Computed values

formula & symmetry & case & functional & result \\
\hline
Rb$_{2}$CdSnCl$_{6}$ & #148 & - & r²SCAN+rVV10 & hole effective mass (harmonic mean over directions) 0.755 m0 \\
WMo3S2Te6 & Imm2 & Se substituting for Te (next to 3 Mo), 1 in 12 & HSE06 & calculated max. energy gap near E$_{F}$ 0.717 eV; calculated gap between the highest occupied and lowest unoccupied levels 0.717 eV \\
cotunnite hafnium oxide & - & silver incorporated on the hafnium sublattice, 12.5% Ag & r²SCAN & lattice parameter a 5.611 Å; unit cell dimension b 3.328 Å; lattice parameter c 6.461 Å; mean distance between the dopant and its 9 nearest neighbours 2.395 Å; relative variation of the volume per atom 1.494 % \\
Ir2NiGa & Fm-3m & Mn substituting for Ir, 1 in 16 & r²SCAN+rVV10 & electronic density of states near the Fermi level (within about 0.4 eV) 0.512 states/eV per atom; electron spin polarization in an energy window around E$_{F}$ -34.02 %; total spin magnetic moment of the cell 17.34 μB; largest local magnetic moment (spin contribution) 3.670 μB \\